* Sr2TaNb4O9 (P4/mmm): r2SCAN+rVV10 contrast of the reflectance between polarisations at 633 nm 0 points